DFT results

crystal & space group & system & theory & remark & result \\
\hline
the gas-phase ligand exchange Ni(CH2CHCH2)Cp + AlCl3 → Ni(CH2CHCH2)Cl + AlCpCl2 & - & - & PBE0-D3(BJ)//ωB97X-D3(BJ) & not checked against measurements & 298 K reaction enthalpy 89.0 kJ/mol \\
amorphous Si3N4 with surface densities of 4.3 NH2 and 4.3 NH per nm² & - & reaction N-H* + Ru(EtCp)(dmpd) → N-Ru(EtCp)* + Hdmpd (Ru(EtCp)(dmpd) = (2,4-dimethylpentadienyl)(ethylcyclopentadienyl)ruthenium) at a full inhibitor layer of butanal (bound by butanal → C4H8O*; 0.9 per nm²), 1.16 nm² surface unit cell, gas-phase pressure of 10 Pa & transition-state theory on r2SCAN+rVV10 & not checked against measurements; its edge-sharing tetrahedra may be unusually reactive; one patch of a glass that a learned potential made; the slab has a lower form; with estimated vibrations & Arrhenius activation energy for desorption of the gaseous product at 250 °C 0.80 eV; base-10 logarithm of the Arrhenius A factor for release of the gaseous product from the surface, in s⁻¹, at 250 °C 20.1; log10 of the rate coefficient for desorption of the gaseous product in s⁻¹ at 250 °C 12.4 \\
BOC(CF3)(CHC(CF3)(O)) on Ru(0001) & - & - & RPBE//rev-vdW-DF2 & the same calculation in rev-vdW-DF2 missed its lab check & formation energy relative to BH3(g), H2O(g), CH4(g), HF(g) and H2(g) 9.91 eV \\
gaseous SnFCl & - & name: chlorofluorotin & ωB97M-V//ωB97X-D3(BJ) & - & Cl 3p AO contribution to the ionized MO (vertical ionization) 36 %; Sn 5s AO contribution to the ionized MO (vertical ionization) 33 %; Sn 5p AO contribution to the ionized MO (vertical ionization) 17 %; F 2p AO contribution to the ionized MO (vertical ionization) 12 %; r.m.s. radius of the orbital that loses an electron on vertical ionisation 2.0 angstrom \\
elementary step SiCl3I* → SiCl3* + I* at the Co/Si-terminated (100) surface of CoSi & - & - & RPBE//rev-vdW-DF2 & - & apparent activation energy relative to the gas-phase reactant 0.29 eV \\
gas-phase dissociative ionization e⁻ + Me2C=CH2 → CH3C(CH2)2 + H⁺ + 2 e⁻ & - & parent molecule: isobutene & ωB97M-V//ωB97X-D3(BJ) & - & thermochemical onset at 0 K 17.22 eV \\
a-In–Ga–Zn–O with cation ratio In:Ga:Zn = 2:2:1 & - & O atom (bonded to 1 In and 2 Ga; 2.86 Å from the defect) at interstitial H (charge +1; as a hydroxyl; nearest metals Ga at 2.3 Å, Ga at 2.5 Å, Ga at 2.5 Å, In at 2.6 Å and Zn at 3.0 Å) & r2SCAN & such values missed their lab check; a learned potential made the glass & NQCC C_Q for ¹⁷O 5.28 MHz; EFG asymmetry parameter η 0.11 \\
Ti⁺ + Cl + 2e⁻ channel of gas-phase TiCl electron ionization & - & - & r2SCAN-D4//ωB97X-D3(BJ) & not checked against measurements & thermochemical onset at 0 K 11.27 eV \\
gas-phase dissociative electron attachment e⁻ + pyrrole → C4H4N (SMILES C1=C[N]C=C1) + H⁻ & - & - & PBE0-D3(BJ)//ωB97X-D3(BJ) & not checked against measurements & thermochemical onset at 0 K 3.40 eV \\
clean Si(100)-p(2×2) with buckled dimers & - & Cl atom (bonded to Zr, and to Si of the surface; one of 2 alike) of intact adsorbed ZrCl4, coverage 0.85 × 10¹⁴ cm⁻² & r2SCAN ΔSCF on r2SCAN+rVV10 geometries & its lab check passed, but had no case like this; partly dissociated, with a bond stretched by over 18%; at best metastable, as a reacted form is lower & Cl 2p3/2 XPS binding energy referred to the vacuum level of the surface before adsorption and calibrated to a single measured peak 204.78 eV \\
gas-phase ion-pair formation e⁻ + ZnH(SMe) → Zn(SMe)⁺ + H⁻ + e⁻ & - & - & ωB97M-V//ωB97X-D3(BJ) & not checked against measurements & thermochemical onset at 0 K 10.35 eV \\
vacancy-compensated Mg-doped wurtzite Al0.67Sc0.33N (Mg on 18.8% of cation sites, vacancies on 6.25% of N sites) & - & cell and ions relaxed to zero stress, single Al23Sc16Mg9N45 SQS cell & r2SCAN+rVV10 & - & cell volume normalised by the number of cation sites 24.25 Å³; c-to-a ratio 1.471; mean dimensionless internal parameter, u 0.4137 \\
otherwise H-covered diamond(001)-2×1 & - & reaction C2H4(g) → C2H4* (addition to dangling bonds; one C atom bonds to the bare site) at a bare C atom, a neighbouring C bears H, 1.01 nm² cell & r2SCAN+rVV10 & - & zero-point energy correction to the activation energy from the adsorbed state 0.00 eV; zero-point correction to E_TS, with the separated reactants as the zero of energy 0.03 eV; ΔZPE_ads before reaction 0.03 eV; zero-point vibrational energy (ZPVE) correction to the reaction energy of the product relative to the separated reactants 0.08 eV \\
the gas-phase dissociative ionization e⁻ + SiCl2 → SiCl + Cl⁺ + 2 e⁻ & - & - & r2SCAN-D4//ωB97X-D3(BJ) & not checked against measurements & thermochemical onset at 0 K 17.46 eV \\
a-SiO2 (4.1 OH/nm²) & - & tetrakis(dimethylamido)hafnium adsorbed on a full inhibitor layer of 1,2,4-triazole (bound by triazole + OH* → C2H2N3* + H2O; 3.4 per nm²), supercell area of 1.45 nm² & transition-state theory on HSE06-D3(BJ)//r2SCAN+rVV10 & not checked against measurements; one patch of a glass that a learned potential made; the slab has a lower form; with estimated vibrations & log10 of the first-order rate constant for molecular desorption in s⁻¹ at 150 °C 11.0 \\
reaction Al(N(CH3)2)3* + ScCp2Cl* → Al(N(CH3)2)3Cl* + ScCp2* on Al/Sc-terminated Al3Sc(111) & - & - & r2SCAN+rVV10//rev-vdW-DF2 & the same calculation in rev-vdW-DF2 missed its lab check & activation barrier from reactants adsorbed at infinite separation 1.32 eV \\
wurtzite AlN & P63mc & substitutional Ge impurity at the Al site adjacent to a N self-interstitial (Ge_Al–N_i), charge -2, atom: N with 1 Ge at 1.76 Å and 4 Al at 2.03 to 2.09 Å, part of the defect & HSE06 ΔSCF on r2SCAN geometries & such values missed their lab check & N 1s binding energy shift with respect to the pristine bulk -2.41 eV \\
Rh & Fm-3m & under uniaxial tension along [210], all other stress components relaxed & RPBE & not checked against measurements & engineering strain corresponding to the ideal tensile strength 10 % \\
C14 WBe2 & P63/mmc & crystal structure from r2SCAN & LAK + Boltzmann transport with a constant relaxation time & the same calculation in r2SCAN missed its lab check on Hall coefficients for a constant mean free path; the mean Hall coefficient's sign depends on the scattering that is assumed & normal Hall coefficient at 295 K (low field along a, negative for n-type conduction) 0.824 ×10⁻¹⁰ m³/C; weak-field ordinary Hall constant at 295 K for a c-axis field (positive if hole-like) 1.83 ×10⁻¹⁰ m³/C; direction-averaged ordinary low-field Hall coefficient R_H at 295 K (negative for electrons) 1.16 ×10⁻¹⁰ m³/C \\
wurtzite AlN alloyed with Mg and Zr at 8.33% and 8.33% of the cation sites, respectively & - & (0001) layer biaxially strained by +2%, one Al40Mg4Zr4N48 quasirandom cell, no configurational averaging & r2SCAN & the same calculation in r2SCAN+rVV10 missed its lab check & thickness-mode electromechanical coupling coefficient kt² 17.6 % \\
zinc-blende GaSb & - & substitutional Si impurity at the Sb site (SiSb), net charge -1 e & HSE06 & - & radial distance R of the 4 nearest Ga atoms from Si 2.43 angstrom; Si–Ga bond-stretching force constant (4 nearest Ga neighbours) 6.5 eV/Å² \\
HfO2 & - & O recoil, monoclinic baddeleyite structure, axes a < b < c, β = 99°, bonded to 3 Hf, 192-atom cell at 0 K, kicked along [0.79 -1 0.68], 33° from pointing at a bonded neighbour, on a line that passes 1.0 Å from the O atom 2.6 Å ahead, one trajectory after a recoil of 29.7 eV & PBEsol on r2SCAN geometries & not checked against measurements & stored energy of the relaxed damage 4.90 eV \\
an O vacancy in a stack of amorphous SiO2 between TaN(001) electrodes with 4.0 more O per nm² & - & 8.0 Å from the electrode's outer plane at interface 2, in the amorphous SiO2, at a site bonded to 2 Si, 8.0×10¹³ per cm² & HSE06 & one site in one model; unstable Bader basins & Bader charge transfer from defect to electrode, in electrons gained by the electrode 0.01 \\
amorphous form of InGaZnO4 & - & In atom (bonded to 6 O; 3.15 Å from the defect) at interstitial H (charge +1; as a hydroxyl; nearest metals Ga at 2.4 Å, Zn at 2.5 Å, Zn at 2.7 Å, Zn at 2.8 Å and Ga at 3.0 Å) & r2SCAN & not checked against measurements; a learned potential made the glass; without the cell's charged background, about 0.2 eV higher per unit of positive charge; with the core hole its sign may differ & In 1s BE shift (initial state only) vs. mean In BE of the defect-free film 0.28 eV; ΔE_B(In 1s, initial state) with respect to the same site in the defect-free cell 0.09 eV \\
dissociation step CH2NC(ad) → CH2(ad) + CN(ad) on β-Mo2N(001) with mixed Mo/N termination & - & - & harmonic transition-state theory on rev-vdW-DF2 & this method missed its lab check on barriers; the program warned about an electronic state & log10 of the forward rate coefficient in s⁻¹ at 200 °C 1.9; log10 of the forward rate coefficient in s⁻¹ at 300 °C 4.0; log10 of the forward rate coefficient in s⁻¹ at 400 °C 5.4 \\
a-In–Ga–Zn–O with cation ratio In:Ga:Zn = 10:1:1 & - & O atom (bonded to 4 In at 2.15 to 2.42 Å), defect-free, melt-quenched sample 3 & r2SCAN & such values missed their lab check; a learned potential made the glass & NQCC C_Q for ¹⁷O 2.99 MHz; EFG asymmetry parameter η 0.46 \\
bare W(110) & - & reaction [C5H4N]* + Ru(tmm)(CO)3 → [C5H4N]Ru(tmm)(CO)2* + CO (Ru(tmm)(CO)3 = tricarbonyl(trimethylenemethane)ruthenium) at a full inhibitor layer of pyridine (bound by pyridine → C5H4N* + ½ H2; 4.7 per nm²), less one molecule per cell,, 1.48 nm² cell, gas at 10 Pa & transition-state theory on optB88-vdW//r2SCAN+rVV10 & not checked against measurements; a structure isn't fully relaxed; an upper limit; from a constrained structure, not a true saddle; the true top may be higher; with estimated vibrations & common logarithm of the forward reaction rate coefficient (per second, from the adsorbed state) at 250 °C -0.7 \\
a regular Zn-O bond near the interface of amorphous HfO2 on amorphous InGaZn4O7 & - & 1.9 Å into the amorphous InGaZn4O7 from interface 2, total charge 0, reaction: Zn-O + H2O → Zn-OH + H-O & r2SCAN+rVV10 & one path at one site in one model; not checked against measurements & initial-state energy, E_IS, with the lone neutral site and H2O in the gas phase as the energy zero -0.84 eV; E_TS − E(site⁰) − E(H2O, gas) 0.00 eV; energy change from the isolated neutral site and gaseous H2O to the final state -0.37 eV \\
zinc-blende GeSi & - & substitutional Na impurity at the Si site (NaSi) & HSE06 & - & minimum Na–Ge interatomic distance in charge state +1 2.66 angstrom; Na dopant offset from the lattice site at q = +1 1.00 angstrom; minimum Na–Ge interatomic distance in charge state 0 2.64 angstrom; Na dopant offset from the lattice site at q = 0 1.06 angstrom; minimum Na–Ge interatomic distance in charge state -2 2.66 angstrom; Na dopant offset from the lattice site at q = -2 1.10 angstrom \\
Cl on O's site in amorphous In-Zn oxide (In:Zn = 5:1) & - & at an O site originally bonded to Zn at 2.04 Å, In at 2.27 Å, In at 2.32 Å, In at 2.43 Å, In at 2.53 Å, Fermi level at the conduction band minimum, against ½Cl2 and ½O2 & HSE06 (relaxed in HSE06) & a learned potential made the glass; not checked against measurements; one site in one model & ΔE_f (charge +1) 1.02 eV; ΔE_f (charge -1) 3.24 eV \\
hydroxylated bixbyite In2O3(111) with a bridging OH coverage of 3.4 per nm², in which 0.6 OH per nm² have been replaced by Cl & - & cell area 1.78 nm² & r2SCAN+rVV10 & - & number of broken back bonds per cell 0.0 \\
a-In–Ga–Zn–O with cation ratio In:Ga:Zn = 4:2:3 & - & In atom (bonded to 5 O; 3.12 Å from the defect) at interstitial H (charge -1; as H on metal; nearest metals Zn at 1.7 Å, In at 2.0 Å, Ga at 2.5 Å, Zn at 3.0 Å and In at 3.1 Å) & HSE06 on r2SCAN geometries & such values missed their lab check, which had only other elements; a learned potential made the glass; usually not the lowest form at this charge; includes a lasting rearrangement of the glass & C_Q(¹¹⁵In) 179 MHz \\